Relaxed structures from a DFT study of interstitial Cu at the Al core of the 30° Shockley partial in AlAs (F-43m)

They can include metastable forms and reference structures, such as a clean host or a free molecule. Learned potentials proposed many of the starting structures, and made any amorphous part.

The defect in the dipole's cell (Al288As288Cu, charge +3), relaxed in r2SCAN:
577
Lattice="21.4726 -19.6914 0.9582 20.3661 19.6914 -0.876 0 0 16.0645" pbc="T T T"
As 12.515 9.41 -0.372
Al 14.852 10.219 -0.259
Al 28.767 10.24 -0.316
As 17.217 6.14 -0.203
As 24.183 6.135 -0.167
Al 19.539 6.951 -0.169
Al 26.486 6.962 -0.215
As 19.514 9.409 -0.189
As 26.463 9.41 -0.231
Al 21.833 10.224 -0.182
As 14.879 12.692 -0.242
As 21.835 12.683 -0.153
Al 17.216 13.505 -0.165
Al 24.149 13.5 -0.181
As 21.941 2.855 -0.082
Al 17.285 3.685 -0.133
Al 24.24 3.683 -0.1
As 17.274 15.972 -0.086
As 24.171 15.958 -0.109
Al 19.613 16.807 -0.059
Al 15.241 0.415 0.042
Al 22.069 0.402 0.043
As 12.996 -0.461 0.127
Al 26.873 -2.878 0.238
Al 13.017 -2.923 0.279
As 29.337 -6.962 0.395
As 31.667 -3.637 0.37
Al 10.744 -6.304 0.461
Al 31.682 -6.184 0.508
As 10.78 -3.895 0.468
As 8.403 -7.014 0.589
Al 6.104 -2.901 0.705
Al 34.15 -2.88 0.801
As 6.148 -0.429 0.842
Al 3.91 0.443 0.945
As 41.251 -0.418 1.039
Cu 32.113 -1.346 1.091
Al 38.957 0.426 1.094
As 34.27 -0.358 1.169
As 4.237 2.885 1.199
Al 6.599 3.681 1.269
As 6.653 6.142 1.373
Al 34.554 3.779 1.465
As 34.592 6.215 1.505
As 32.234 3.07 1.635
Al 9 6.92 1.557
Al 11.347 10.233 1.618
As 11.441 2.816 1.665
As 13.707 6.134 1.712
Al 29.942 7.033 1.673
As 29.938 9.468 1.679
As 9.596 -0.614 1.753
Al 13.764 3.674 1.786
As 20.706 6.134 1.848
As 27.659 6.153 1.785
Al 16.038 6.948 1.79
Al 23.019 6.952 1.841
As 16.023 9.411 1.761
As 22.992 9.407 1.824
Al 18.351 10.225 1.816
Al 25.303 10.225 1.786
As 18.366 12.688 1.844
As 25.298 12.678 1.812
As 18.458 2.861 1.898
As 25.412 2.862 1.915
Al 20.772 3.679 1.915
Al 27.698 3.702 1.863
Al 20.691 13.508 1.864
As 20.74 15.97 1.942
Al 23.063 16.804 1.925
As 30.031 -0.443 1.976
As 16.311 -0.414 2.105
As 23.25 -0.424 2.063
Al 11.787 0.402 2.054
Al 18.613 0.41 2.063
Al 25.539 0.412 2.051
As 18.755 -16.811 2.189
Al 21.081 -15.982 2.155
As 21.143 -13.525 2.239
As 21.076 -3.693 2.187
Al 16.44 -2.869 2.212
Al 23.386 -2.879 2.197
Al 16.539 -12.673 2.3
Al 23.47 -12.711 2.251
As 23.488 -10.251 2.282
As 16.534 -10.225 2.327
Al 18.85 -9.414 2.283
Al 25.815 -9.446 2.329
As 18.823 -6.96 2.268
As 25.801 -6.984 2.303
Al 14.183 -6.159 2.349
Al 21.138 -6.149 2.254
As 14.142 -3.703 2.307
As 28.053 -3.719 2.285
Al 28.125 -6.183 2.383
Al 9.564 -3.014 2.393
Al 30.359 -2.92 2.366
Al 32.188 0.781 2.402
As 30.494 -10.289 2.474
Al 11.894 -9.437 2.463
As 11.882 -6.995 2.494
As 32.85 -6.967 2.544
Al 7.24 -6.204 2.609
Al 35.198 -6.188 2.723
As 7.254 -3.755 2.663
Al 7.497 0.412 2.731
As 35.259 -3.718 2.815
Al 37.612 -2.887 2.893
As 2.837 -0.423 2.958
Al 0.551 0.423 3.006
As 37.795 -0.425 3.08
Al 35.522 0.423 3.232
As 7.818 2.821 3.263
As 35.666 2.886 3.433
Al 33.438 7.02 3.535
Al 10.189 3.583 3.607
As 10.181 6.068 3.594
As 12.515 9.405 3.648
Al 31.138 3.862 3.698
As 31.107 6.281 3.67
Al 12.511 6.925 3.698
Al 28.775 10.257 3.703
As 14.944 2.855 3.834
As 28.899 2.868 3.847
As 17.211 6.133 3.814
As 24.19 6.139 3.849
Al 19.535 6.95 3.848
Al 26.493 6.97 3.796
As 19.514 9.41 3.827
As 26.47 9.421 3.784
Al 14.851 10.215 3.76
Al 21.834 10.229 3.834
As 14.877 12.684 3.782
Al 24.163 13.512 3.835
As 21.948 2.859 3.933
Al 17.274 3.674 3.887
Al 24.247 3.686 3.915
As 21.845 12.69 3.863
Al 17.211 13.501 3.855
As 17.268 15.966 3.939
As 24.215 15.976 3.906
Al 19.602 16.801 3.963
As 19.801 -0.418 4.068
As 26.719 -0.423 4.075
Al 15.086 0.408 4.08
Al 22.095 0.407 4.061
Al 29.008 0.41 4.085
As 22.223 -16.81 4.155
Al 17.618 -15.973 4.215
Al 24.558 -15.984 4.171
As 17.61 -3.693 4.216
As 24.57 -3.7 4.225
Al 19.913 -2.872 4.187
As 12.749 -0.428 4.19
As 17.674 -13.517 4.291
As 24.627 -13.525 4.262
Al 19.994 -12.697 4.255
Al 26.962 -12.718 4.33
As 26.993 -10.25 4.35
As 20.004 -10.239 4.288
Al 15.382 -9.415 4.348
Al 22.325 -9.427 4.287
As 15.357 -6.967 4.34
As 22.306 -6.967 4.27
Al 24.627 -6.161 4.299
Al 17.666 -6.146 4.278
Al 12.958 -2.88 4.3
Al 26.881 -2.877 4.273
As 13.074 -10.239 4.437
As 29.339 -6.963 4.409
As 31.697 -3.612 4.401
Al 29.328 -9.447 4.459
Al 10.689 -6.14 4.486
Al 31.664 -6.113 4.51
As 10.645 -3.653 4.498
As 8.395 -6.987 4.607
Al 6.174 -2.899 4.717
Al 34.08 -2.873 4.808
As 6.429 -0.434 4.811
Al 4.089 0.412 4.934
Al 32.288 0.691 4.98
As 41.222 -0.426 5.068
Al 38.944 0.424 5.121
As 34.414 -0.453 5.226
As 4.265 2.868 5.206
Al 6.615 3.67 5.268
As 6.662 6.135 5.377
Al 34.582 3.796 5.467
As 34.603 6.229 5.523
Al 9.004 6.921 5.566
Al 11.345 10.244 5.63
As 11.396 2.786 5.705
As 32.294 3.03 5.673
As 13.695 6.115 5.732
Al 29.943 7.037 5.692
As 29.938 9.471 5.7
Al 13.74 3.649 5.812
Al 27.707 3.701 5.837
As 27.661 6.154 5.795
Al 16.029 6.938 5.808
As 16.019 9.403 5.78
As 22.99 9.406 5.839
Al 18.348 10.221 5.832
Al 25.302 10.221 5.801
As 25.293 12.673 5.832
As 18.462 2.862 5.911
As 25.419 2.861 5.926
Al 20.774 3.68 5.927
As 20.707 6.135 5.862
Al 23.019 6.952 5.853
As 18.367 12.685 5.861
Al 20.692 13.508 5.878
Al 23.067 16.809 5.929
Al 18.624 0.41 6.047
As 20.745 15.97 5.954
As 16.329 -0.42 6.059
As 23.258 -0.422 6.089
As 30.312 -0.369 6.06
Al 25.552 0.409 6.068
As 18.755 -16.81 6.203
Al 21.079 -15.978 6.172
As 21.079 -3.69 6.21
Al 16.44 -2.874 6.211
Al 23.39 -2.877 6.216
As 21.144 -13.52 6.255
Al 16.549 -12.666 6.314
Al 23.469 -12.699 6.268
As 16.539 -10.219 6.349
As 23.493 -10.239 6.298
Al 18.854 -9.41 6.302
Al 25.821 -9.432 6.347
As 18.825 -6.956 6.29
As 25.818 -6.965 6.319
Al 14.188 -6.163 6.348
Al 21.141 -6.146 6.273
As 14.142 -3.71 6.284
As 28.121 -3.678 6.297
Al 30.441 -2.825 6.34
Al 11.658 0.388 6.272
Al 11.895 -9.44 6.443
As 11.884 -7 6.44
Al 28.144 -6.151 6.391
As 30.496 -10.289 6.487
As 32.839 -6.96 6.54
Al 7.235 -6.215 6.64
Al 9.537 -3.01 6.631
Al 35.185 -6.188 6.74
As 7.231 -3.77 6.719
As 35.242 -3.719 6.817
Al 37.598 -2.892 6.913
As 2.863 -0.415 6.911
Al 0.569 0.423 6.988
Al 7.366 0.437 6.953
As 37.818 -0.431 7.133
Al 35.564 0.457 7.194
As 9.539 -0.606 7.253
As 7.78 2.856 7.3
As 35.694 2.903 7.44
Al 33.436 7.037 7.542
Al 10.166 3.602 7.636
As 10.173 6.082 7.612
Al 31.11 3.811 7.662
As 31.12 6.241 7.678
Al 12.507 6.931 7.714
As 12.513 9.41 7.66
Al 28.767 10.241 7.723
As 14.966 2.857 7.847
As 17.216 6.14 7.829
Al 26.487 6.961 7.806
As 19.513 9.41 7.844
As 26.463 9.41 7.8
Al 14.85 10.217 7.777
Al 21.832 10.225 7.85
As 14.877 12.688 7.797
As 21.943 2.857 7.947
As 28.865 2.899 7.862
Al 17.283 3.686 7.898
Al 24.244 3.683 7.922
As 24.184 6.136 7.863
Al 19.538 6.952 7.862
As 21.835 12.683 7.88
Al 17.212 13.501 7.871
Al 24.149 13.501 7.852
As 24.171 15.958 7.924
Al 29.037 0.46 7.998
As 17.273 15.967 7.954
Al 19.613 16.804 7.979
As 19.769 -0.414 8.087
As 26.761 -0.418 8.082
Al 15.238 0.416 8.074
Al 22.075 0.404 8.075
As 22.229 -16.81 8.165
Al 17.642 -15.966 8.233
Al 24.565 -15.986 8.177
As 17.592 -3.685 8.234
As 24.588 -3.691 8.238
Al 19.901 -2.868 8.202
As 12.994 -0.461 8.159
As 17.683 -13.511 8.307
As 24.63 -13.526 8.269
Al 20.001 -12.692 8.273
Al 26.967 -12.726 8.339
As 20.011 -10.236 8.304
Al 22.331 -9.422 8.304
As 22.315 -6.963 8.286
Al 24.636 -6.153 8.312
Al 17.656 -6.141 8.295
Al 13.016 -2.922 8.312
Al 26.906 -2.875 8.269
As 26.995 -10.256 8.363
Al 15.372 -9.408 8.363
As 15.342 -6.957 8.359
As 29.338 -6.964 8.422
As 31.689 -3.62 8.41
As 13.053 -10.211 8.453
Al 29.327 -9.448 8.472
Al 10.744 -6.303 8.495
Al 31.665 -6.121 8.515
As 10.779 -3.895 8.5
As 8.402 -7.012 8.625
Al 6.104 -2.9 8.738
Al 34.052 -2.904 8.808
As 6.148 -0.428 8.877
Al 3.91 0.444 8.981
As 34.319 -0.431 9.136
As 41.271 -0.423 9.088
Al 38.983 0.422 9.144
As 4.236 2.885 9.232
Al 6.599 3.681 9.301
As 6.653 6.142 9.405
Al 34.609 3.795 9.466
As 34.596 6.225 9.527
Al 32.257 0.677 9.557
Al 9 6.922 9.588
Al 11.344 10.243 9.645
As 11.44 2.817 9.697
As 32.282 3.05 9.678
As 13.707 6.135 9.744
Al 29.948 7.019 9.7
As 29.941 9.457 9.715
As 9.596 -0.614 9.785
Al 13.763 3.675 9.819
As 27.657 6.162 9.812
Al 16.038 6.948 9.824
As 16.023 9.411 9.796
Al 18.351 10.223 9.85
Al 25.302 10.225 9.815
As 25.298 12.678 9.843
As 18.456 2.861 9.928
As 25.409 2.861 9.939
Al 20.769 3.68 9.942
Al 27.686 3.716 9.859
As 20.704 6.135 9.878
Al 23.016 6.954 9.869
As 22.99 9.408 9.854
As 18.367 12.686 9.878
Al 20.692 13.506 9.898
As 20.743 15.967 9.977
Al 23.065 16.803 9.959
As 16.308 -0.414 10.136
As 23.267 -0.421 10.089
As 30.198 -0.408 10.09
Al 11.787 0.402 10.087
Al 18.609 0.41 10.091
Al 25.562 0.412 10.065
As 18.767 -16.811 10.224
Al 21.091 -15.979 10.19
As 21.082 -3.69 10.217
Al 16.438 -2.87 10.243
Al 23.393 -2.876 10.222
As 21.148 -13.522 10.272
Al 16.549 -12.669 10.326
Al 23.474 -12.705 10.284
As 23.495 -10.244 10.314
Al 18.853 -9.412 10.314
As 18.826 -6.958 10.3
As 25.816 -6.968 10.334
Al 21.142 -6.146 10.285
As 14.141 -3.704 10.339
As 28.112 -3.685 10.315
As 16.537 -10.222 10.358
Al 25.822 -9.435 10.36
Al 14.183 -6.16 10.38
Al 28.142 -6.159 10.404
Al 9.564 -3.014 10.426
Al 30.442 -2.877 10.361
As 30.494 -10.288 10.504
Al 11.895 -9.439 10.494
As 11.881 -6.997 10.527
As 32.837 -6.961 10.554
Al 7.239 -6.202 10.643
As 7.254 -3.754 10.697
Al 35.181 -6.181 10.751
As 35.232 -3.703 10.827
Al 7.499 0.413 10.764
Al 37.592 -2.893 10.921
As 2.841 -0.424 10.998
As 37.767 -0.425 11.12
Al 0.556 0.423 11.05
Al 35.508 0.473 11.17
As 7.819 2.822 11.295
As 35.678 2.91 11.459
Al 10.189 3.584 11.639
As 10.181 6.07 11.625
Al 33.443 7.01 11.562
Al 31.081 3.808 11.705
As 31.119 6.232 11.695
Al 12.511 6.928 11.73
As 12.513 9.41 11.677
Al 28.774 10.256 11.732
As 17.211 6.132 11.847
Al 26.486 6.975 11.822
As 26.468 9.424 11.814
Al 14.849 10.22 11.792
As 14.872 12.693 11.809
As 14.944 2.855 11.866
As 28.841 2.9 11.88
Al 17.274 3.674 11.919
Al 24.237 3.689 11.936
As 24.185 6.141 11.877
Al 19.535 6.948 11.88
As 19.515 9.408 11.86
Al 21.835 10.227 11.867
As 21.847 12.688 11.896
Al 17.209 13.502 11.885
Al 24.164 13.51 11.867
As 24.218 15.974 11.939
As 21.942 2.859 11.96
As 17.263 15.968 11.965
Al 19.6 16.801 11.993
As 19.796 -0.42 12.093
As 26.722 -0.425 12.104
Al 15.085 0.408 12.112
Al 22.087 0.406 12.078
Al 28.981 0.468 12.054
As 22.225 -16.81 12.193
Al 17.64 -15.966 12.246
Al 24.56 -15.983 12.206
As 17.608 -3.695 12.247
Al 19.912 -2.874 12.216
As 12.749 -0.428 12.223
As 17.676 -13.512 12.323
As 24.627 -13.525 12.295
Al 19.998 -12.694 12.288
As 20.005 -10.236 12.32
Al 22.327 -9.424 12.319
As 22.309 -6.965 12.302
Al 24.631 -6.159 12.328
Al 17.664 -6.149 12.31
As 24.574 -3.697 12.252
Al 12.958 -2.881 12.332
Al 26.889 -2.882 12.283
Al 26.962 -12.717 12.361
As 26.992 -10.25 12.381
Al 15.379 -9.42 12.379
As 15.355 -6.972 12.372
As 29.334 -6.965 12.438
As 31.683 -3.629 12.434
As 13.07 -10.249 12.468
Al 29.326 -9.449 12.488
Al 10.689 -6.141 12.518
Al 31.66 -6.13 12.53
As 10.645 -3.654 12.531
As 8.394 -6.988 12.638
Al 6.176 -2.898 12.75
Al 34.042 -2.897 12.823
As 6.433 -0.433 12.844
Al 4.095 0.412 12.969
As 34.284 -0.42 13.142
As 41.201 -0.424 13.103
Al 38.918 0.427 13.157
As 4.267 2.868 13.24
Al 6.617 3.671 13.301
As 6.663 6.136 13.409
Al 34.599 3.792 13.504
As 34.592 6.222 13.559
Al 9.005 6.921 13.598
Al 32.239 0.682 13.687
As 11.398 2.787 13.738
As 32.268 3.056 13.708
Al 29.941 7.025 13.715
As 29.938 9.461 13.722
Al 11.346 10.24 13.663
Al 13.741 3.649 13.845
As 13.696 6.116 13.764
As 27.65 6.168 13.826
Al 16.03 6.939 13.839
As 16.019 9.404 13.809
Al 25.301 10.22 13.834
As 18.463 2.86 13.943
Al 27.667 3.724 13.886
As 20.707 6.133 13.895
Al 23.018 6.951 13.887
As 22.99 9.405 13.871
Al 18.349 10.221 13.864
As 18.367 12.685 13.89
As 25.293 12.672 13.865
Al 20.693 13.507 13.909
As 25.393 2.862 13.953
Al 20.774 3.679 13.959
As 20.745 15.969 13.983
Al 23.068 16.809 13.96
As 16.328 -0.421 14.09
As 23.233 -0.427 14.107
As 30.166 -0.418 14.104
Al 18.623 0.408 14.077
Al 25.516 0.412 14.082
As 18.75 -16.81 14.242
Al 21.078 -15.978 14.208
As 21.074 -3.694 14.239
Al 16.439 -2.875 14.243
Al 23.384 -2.88 14.241
As 21.141 -13.521 14.289
Al 16.545 -12.671 14.349
Al 23.467 -12.701 14.301
As 23.49 -10.242 14.33
Al 18.85 -9.415 14.334
As 18.821 -6.961 14.322
Al 21.137 -6.15 14.304
As 14.142 -3.712 14.316
As 28.085 -3.692 14.33
Al 11.659 0.388 14.305
As 16.533 -10.224 14.381
Al 25.819 -9.437 14.379
As 25.812 -6.972 14.353
Al 14.187 -6.166 14.38
Al 28.138 -6.165 14.421
Al 30.402 -2.885 14.362
As 30.496 -10.287 14.518
Al 11.894 -9.446 14.475
As 11.883 -7.005 14.471
As 32.841 -6.956 14.57
Al 7.235 -6.214 14.671
Al 9.538 -3.01 14.663
Al 35.187 -6.18 14.77
As 7.232 -3.77 14.751
As 35.237 -3.698 14.831
Al 37.6 -2.887 14.938
As 2.86 -0.415 14.941
Al 0.564 0.423 15.015
Al 7.369 0.438 14.986
As 37.739 -0.421 15.149
Al 35.466 0.459 15.211
As 9.541 -0.606 15.286
As 7.782 2.857 15.332
As 35.665 2.898 15.49
As 10.174 6.082 15.644
Al 33.43 7.03 15.589
Al 10.167 3.602 15.669
Al 31.066 3.822 15.736
As 31.106 6.248 15.708
Al 12.508 6.93 15.746
As 14.967 2.857 15.88
As 28.826 2.903 15.887
Al 28.921 0.467 16.037
As 19.765 -0.416 16.119
As 26.674 -0.426 16.102
As 22.229 -16.812 16.199
Al 24.566 -15.986 16.209
Al 19.899 -2.87 16.234
Al 17.624 -15.972 16.268
As 17.672 -13.517 16.342
As 24.63 -13.527 16.302
Al 19.993 -12.698 16.306
As 20.004 -10.241 16.337
Al 22.325 -9.429 16.337
As 22.306 -6.97 16.318
Al 24.626 -6.163 16.345
Al 17.653 -6.144 16.328
As 17.591 -3.688 16.265
As 24.565 -3.702 16.269
Al 26.968 -12.727 16.371
As 26.995 -10.256 16.396
Al 15.369 -9.412 16.398
As 15.34 -6.96 16.391
As 13.05 -10.217 16.487
Al 29.329 -9.453 16.505
